DFT results

Within PET-MAD-S 1.6 (machine-learned potential), ordered InSe$_{0.25}$S$_{0.75}$ (Pm$\bar{3}$m, No. 221) (remark: doubtful: the cell and its end members may not have kept one structure) is found to have an energy of mixing from InSe and InS in the Fm-3m structure of 8.644 meV/atom.
The (001) surface of SnBi (Cmce) (9.7 Å film) was studied in r²SCAN, where its work function equals 4.07 eV.
Within GGA-PBEsol, SnSi2O6 (C2) is found to have a volume of 14.1 Å³ per atom.
Within r²SCAN, CSi$_{4}$ (R3m, No. 160) is found to have a formation energy of 0.25 eV per atom.
The (001) surface plane of rock salt scandium nitride (Fm$\bar{3}$m, No. 225) (6.8 Å thick layer) was studied in GGA-PBE, where its ionization energy equals 3.51 eV.
A sheet of MoSeTe (R3m, No. 160) (1 monolayer) was studied in LDA (remark: doubtful), where its electron affinity equals 3.60 eV.
A neutral Zn vacancy (V$_{Zn}$) in BMg$_{6}$NZn$_{2}$ (P4/mmm, No. 123) (40-atom cell, chemical potentials of the pure elements) was studied in r2SCAN+rVV10, where its formation energy equals 0.21 eV.
tetragonal perovskite BTO was studied in PW91, where its calculated widest gap near the Fermi level equals 1.778 eV and its calculated gap between filled and empty levels equals 1.778 eV. In experiments on it, the band gap is 3.3 eV (tetragonal).
The neutral H interstitial (H$_{i}$) in 2H ε-gallium selenide (32-site supercell) was studied in PBE+D3(BJ) (remark: doubtful: the moment doesn't fit the electron count, so bands are partly filled on this k-mesh), where its net spin moment of the cell equals 0.562 μB and its largest spin moment on one atom equals 0.104 μB.
Within GGA-PBEsol, the (100) surface of θ-Al2O3 (C2/m) (5.7 Å film) is found to have a mean distance to the nearest neighbour of 1.789 Å, a distance between the film's outermost nuclei of 3.904 Å and a shortest distance between two atoms of 1.770 Å.
Within LDA, the (001) surface plane of InN$_{3}$Sc$_{2}$ (Immm, No. 71) (19.2 Å thick layer) is found to have an electron affinity of 3.68 eV.
A neutral Fe vacancy (V$_{Fe}$) in spinel iron chromite (28-atom cell, chemical potentials of the pure elements) was studied in revPBE (remark: doubtful: it includes the strain energy of another functional's geometry), where its formation energy equals -0.10 eV.
A Br substitutional on Se in In4Te2SeS (P3m1) (1/4 substitution) was studied in PBE+D3(BJ) (remark: doubtful), where its net spin moment of the cell equals 0.096 μB and its largest spin moment on one atom equals 0.004 μB.
The (10-10) surface of CsCdBr3 (P63/mmc) (6.6 Å film) was studied in GGA-PBEsol, where its ionization energy equals 5.73 eV.
The (101) surface plane of CoNiSi$_{4}$ (P4/mmm, No. 123) (6.2 Å thick layer) was studied in GGA-PBEsol, where its mean distance to the nearest neighbour equals 2.276 Å, its distance between the film's outermost nuclei equals 4.444 Å and its shortest distance between two atoms equals 2.253 Å.
AlGa$_{2}$InP$_{4}$ (Cm, No. 8) was studied in SevenNet-l3i5 (machine-learned potential), where its energy of mixing from InGa3P4 and InAl3P4 in the Cm structure equals -3.631 meV/atom.
Within GGA-PBEsol, P substituting for S in rock-salt CaS (Fm-3m) (12.5% P) is found to have a lattice constant a of 5.651 Å, a mean distance from the doped site to its 6 nearest neighbours of 2.849 Å and a change in volume per atom of 1.051 %.
In2Sc2GaAlN6 (Cm) was studied in GGA-PBEsol, where its energy of mixing from In2Ga3AlN6 and In2Sc3AlN6 in the Cm structure equals 11.55 meV/atom.
The (11$\bar{2}$0) surface plane of WZ aluminum arsenide (8.0 Å thick layer) was studied in PBE0@PBE, where its electron affinity equals 3.29 eV. In the lab, AlAs (F-43m) shows an electron affinity of 3.5 eV (300 K).
vacancy-ordered double perovskite Rb2TiCl6 (Fm-3m) was studied in GGA-PBE, where its lattice constant a equals 10.25 Å, its density equals 2.661 g/cm³, its mean distance to the nearest neighbour equals 2.644 Å and its shortest distance between two atoms equals 2.362 Å. Experimentally, it has a = 9.92 Å (K2PtCl6 type) and a density of 2.92 g/cm³ (298 K).
A sheet of boron trioxide (R$\bar{3}$c, No. 167) (1 monolayer) was studied in LDA, where its hole mass (harmonic mean over directions) equals 1.259 m_e.
Within PBE+D3(BJ), a vanadium-on-Mo substitution in MoS$_{4}$Ta (P$\bar{6}$m2, No. 187) (substitution level 1/4) (remark: doubtful) is found to have a density of states within about 0.4 eV of the Fermi level of 0.452 states/eV per atom.
GeLi$_{4}$MgO$_{8}$SiZn (Pm, No. 6) was studied in LDA (remark: doubtful: it includes the strain energy of another functional's geometry), where its formation energy equals -2.48 eV per atom.
Within LDA, a N-on-Se substitution (N$_{Se}$) (next to 3 W) in ordered W$_{0.5}$Mo$_{0.5}$Se$_{2}$ (P$\bar{6}$m2, No. 187) (substitution level 1/16) (remark: doubtful) is found to have a net spin moment of the cell of 0.000 μB and a largest spin moment on one atom of 0.000 μB.
hexagonal GaInO$_{3}$ (P6$_{3}$/mmc, No. 194) was studied in PBE+D3, where its calculated widest gap near the Fermi level equals 1.724 eV and its calculated gap between filled and empty levels equals 1.724 eV. Measurements on GaInO3 (β-Ga2O3 type, C2/m) find a band gap of 3.3 eV (approximate).
Within rSCAN, a sheet of orthorhombic arsenic (3-layer) is found to have a density of states within about 0.2 eV of the Fermi level of 0.052 states/eV per atom.
Within LDA, the neutral H interstitial (H$_{i}$) in Ga$_{2}$InP$_{3}$ (I$\bar{4}$m2, No. 119) (30-atom cell, chemical potentials of the pure elements) (remark: doubtful: it includes the strain energy of another functional's geometry) is found to have a formation energy of 1.44 eV.
Within GGA-PBEsol, ordered Cd$_{0.5}$Zn$_{0.5}$Te (I$\bar{4}$2d, No. 122) is found to have a formation energy of -0.39 eV per atom.
Within GGA-PBE, CHfN$_{2}$Zr$_{2}$ (Immm, No. 71) is found to have a density of states within about 0.2 eV of the Fermi level of 0.272 states/eV per atom.
CGe$_{2}$Si$_{2}$ (R3m, No. 160) was studied in PET-MAD-S 1.6 (machine-learned potential), where its elastic constant C44 equals 54.02 GPa.
Within GGA-PBE, the (101) surface plane of L10 FeNi (6.1 Å thick layer) is found to have a work function of 4.72 eV.
Within PET-MAD-S 1.6 (machine-learned potential), a neutral Pt vacancy (V$_{Pt}$) in AlMo$_{6}$Pt (Pm$\bar{3}$, No. 200) (32-atom cell, chemical potentials of the pure elements) is found to have a formation energy of 4.41 eV.